First-principles data

crystal; symmetry; functional; theoretical Eg (direct) [eV]
orthorhombic GeHf₃O₈; Pmmm; HSE06; 3.298